formula, space group, system, functional, remark, result, experiment
trigonal Al3InN4, #156, "(11-20) face, 8.0 Å film", PBE, -, electron affinity (EA) 3.89 eV, -
wurtzite ZnSe, -, "(10-10) face, 10.3 Å film", PBEsol, -, E_vac − E_VBM 5.66 eV, ZnSe (phase not stated): ionisation energy = 6.82 eV (photothreshold)
Ga2Al3PAs4, I-4m2, -, PBEsol, -, orientationally averaged effective hole mass (harmonic average) 0.193 m₀; G_VRH 42.14 GPa; Hill Young's modulus EH 106.3 GPa; elastic modulus C11 139.0 GPa; elastic modulus C12 29.22 GPa, -
orthorhombic ZnCdMgS2O, #36, -, PBE, -, electron effective mass 0.19 m₀, -
trigonal Zn3MgS2Se2, #156, "(11-20) face, 8.0 Å film", r²SCAN+D3(BJ)-ATM, -, E_vac − E_VBM 6.26 eV, -
orthorhombic MnMgF4, #65, "neutral magnesium on the manganese site, 24-atom cell", PBE, -, mean radial displacement of the defect's first coordination shell (positive outward) -0.086 Å; largest displacement magnitude among host-lattice atoms 0.108 Å, -
rhombohedral Sb2SeTe2, #160, "sheet, 3 layers", HSE06@PBE, doubtful, electron affinity (EA) 3.95 eV, -
orthorhombic ZnMgF4, #65, under -2% of biaxial strain in the (001) plane ({001} on the underlying tetragonal axes), HSE06@PBE, -, computed widest DOS gap near the Fermi level EF 7.266 eV; computed energy separation between the highest filled and lowest empty states 7.266 eV, -